Relaxed structures from a DFT study of these cases:
- the reaction TiI* + F* + HI(g) → TiI2* + HF(g) at a top Ti atom (originally bonded to 4 O and 2 F) on fluorinated anatase TiO2(101), with 10.3 F per nm²
- the reaction TiI2* + 2 F* → Ti vacancy + TiF2I2(g) at a top Ti atom (originally bonded to 4 O and 2 F) on fluorinated anatase TiO2(101), with 10.3 F per nm²
- the reaction Ti* + 4 F* → Ti vacancy + TiF4(g) at a top Ti atom (originally bonded to 4 O and 2 F) on fluorinated anatase TiO2(101), with 10.3 F per nm²
- the reaction Ti* + 4 F* + 2 HI(g) → Ti vacancy + TiF2I2(g) + 2 HF(g) at a top Ti atom (originally bonded to 4 O and 2 F) on fluorinated anatase TiO2(101), with 10.3 F per nm²
- the reaction TiI* + F* + SiI4(g) → TiI2* + SiFI3(g) at a top Ti atom (originally bonded to 4 O and 2 F) on fluorinated anatase TiO2(101), with 10.3 F per nm²
- the reaction Ti* + 4 F* + 2 SiI4(g) → Ti vacancy + TiF2I2(g) + 2 SiFI3(g) at a top Ti atom (originally bonded to 4 O and 2 F) on fluorinated anatase TiO2(101), with 10.3 F per nm²
- a top Ti atom (originally bonded to 4 O and 2 F) carrying 1 I (the surface has 1 F fewer) on fluorinated anatase TiO2(101), with 10.3 F per nm²
- a top Ti atom (originally bonded to 4 O and 2 F) carrying 2 I (the surface has 2 F fewer) on fluorinated anatase TiO2(101), with 10.3 F per nm²

They can include metastable forms and reference structures, such as a clean host or a free molecule. Learned potentials proposed many of the starting structures, and made any amorphous part.

A slab (22 F, 2 I, 84 O and 48 Ti atoms), relaxed in r2SCAN+rVV10 with the first 42 atoms held:
156
Lattice="11.3252 0 0 0 10.2475 0 0 0 35" pbc="T T F"
F 3.767 3.546 6.002
F 7.538 3.544 6.002
F 11.314 3.545 6
F 1.879 8.669 6.002
F 5.65 8.667 6.001
F 9.429 8.669 6.001
F 3.764 1.224 7.089
F 7.542 1.224 7.09
F 11.317 1.224 7.089
F 1.877 6.347 7.089
F 5.652 6.347 7.089
F 9.429 6.348 7.089
Ti 3.766 3.128 7.697
Ti 7.542 3.128 7.697
Ti 11.317 3.127 7.695
Ti 1.878 8.25 7.697
Ti 5.652 8.25 7.696
Ti 9.428 8.251 7.696
O 1.878 3.411 7.979
O 5.653 3.412 7.981
O 9.428 3.411 7.98
O 3.765 8.535 7.982
O 7.541 8.535 7.98
O 11.316 8.536 7.98
O 3.765 4.921 8.495
O 7.541 4.921 8.493
O 11.316 4.92 8.493
O 1.878 10.044 8.495
O 5.653 10.044 8.493
O 9.428 10.045 8.494
Ti 3.766 0.142 8.724
Ti 7.541 0.141 8.724
Ti 11.317 0.142 8.724
Ti 1.879 5.265 8.725
Ti 5.654 5.265 8.725
Ti 9.43 5.266 8.725
O 3.767 1.957 9.402
O 7.542 1.957 9.403
O 11.316 1.958 9.403
O 1.879 7.081 9.402
O 5.655 7.081 9.403
O 9.43 7.081 9.403
O 1.878 4.927 10.566
O 5.652 4.928 10.567
O 9.43 4.928 10.566
O 3.767 10.049 10.568
O 7.541 10.046 10.57
O 11.315 10.048 10.569
Ti 3.767 1.676 11.264
Ti 7.541 1.665 11.262
Ti 11.316 1.677 11.264
Ti 1.879 6.808 11.264
Ti 5.655 6.809 11.263
Ti 9.426 6.809 11.263
O 1.879 2.027 11.464
O 5.655 2.021 11.47
O 9.428 2.021 11.47
O 3.767 7.155 11.462
O 7.541 7.156 11.46
O 11.316 7.156 11.462
O 3.768 3.504 12.026
O 7.541 3.502 12.019
O 11.315 3.504 12.026
O 1.879 8.628 12.042
O 5.655 8.629 12.041
O 9.428 8.629 12.041
Ti 1.879 3.856 12.216
Ti 5.658 3.856 12.213
Ti 9.425 3.856 12.214
Ti 3.767 8.98 12.229
Ti 11.315 8.98 12.226
Ti 7.541 8.974 12.251
O 3.761 0.589 12.907
O 7.541 0.578 12.913
O 11.322 0.589 12.908
O 1.878 5.721 12.899
O 5.666 5.723 12.901
O 9.417 5.723 12.901
O 1.879 3.572 14.088
O 5.662 3.573 14.085
O 9.419 3.572 14.085
O 3.776 8.681 14.104
O 7.541 8.664 14.125
O 11.306 8.681 14.105
Ti 3.764 0.291 14.777
Ti 7.542 0.28 14.785
Ti 11.319 0.292 14.776
Ti 1.878 5.436 14.766
Ti 5.661 5.44 14.766
Ti 9.419 5.439 14.767
O 3.77 5.8 14.95
O 1.879 0.647 14.975
O 5.652 0.644 14.971
O 9.43 0.643 14.971
O 7.541 5.793 14.994
O 11.312 5.801 14.951
O 3.764 2.128 15.52
O 7.541 2.121 15.533
O 11.319 2.128 15.519
O 1.879 7.25 15.57
O 5.664 7.246 15.605
O 9.418 7.246 15.606
Ti 1.879 2.476 15.732
Ti 5.654 2.469 15.72
Ti 9.429 2.469 15.721
Ti 3.768 7.595 15.768
Ti 7.542 7.602 15.841
Ti 11.316 7.597 15.764
O 1.878 4.369 16.408
O 5.636 4.364 16.4
O 9.447 4.364 16.4
O 0 9.483 16.437
O 3.757 9.481 16.437
O 7.541 9.481 16.442
O 1.878 2.222 17.6
O 5.638 2.211 17.582
O 9.446 2.21 17.581
O 3.771 7.33 17.63
O 11.312 7.332 17.631
O 7.542 7.374 17.765
Ti 1.879 4.063 18.241
Ti 5.643 4.06 18.224
Ti 9.441 4.061 18.224
Ti 3.766 9.184 18.275
Ti 7.542 9.191 18.3
Ti 11.318 9.182 18.273
O 7.541 4.328 18.452
O 0.004 4.425 18.46
O 3.754 4.425 18.459
O 1.879 9.509 18.527
O 5.65 9.544 18.497
O 9.432 9.544 18.498
O 0.001 0.777 19.022
O 3.756 0.777 19.02
O 7.541 0.84 19.009
O 5.667 5.846 19.078
O 9.416 5.847 19.075
O 1.879 5.896 19.075
Ti 1.878 1.068 19.321
Ti 5.65 1.089 19.287
Ti 9.432 1.088 19.288
Ti 3.767 6.178 19.332
Ti 11.317 6.179 19.332
Ti 7.542 6.011 19.483
F 1.88 2.977 19.894
F 5.554 2.981 19.869
F 9.528 2.98 19.869
F 3.795 8.089 19.92
F 11.288 8.088 19.921
F 1.88 0.663 21.021
F 5.648 0.707 21.001
F 9.433 0.706 21.001
F 3.788 5.755 21.03
F 11.292 5.755 21.03
I 7.54 8.307 20.964
I 7.544 4.785 21.781

A molecule (2 F, 2 I and 1 Ti atoms), relaxed in r2SCAN+rVV10:
5
pbc="F F F"
Ti 0.066 -0.085 0.147
F 0.187 0.61 1.741
F 0.667 -1.721 0.179
I 1.459 1.294 -1.483
I -2.378 -0.098 -0.584
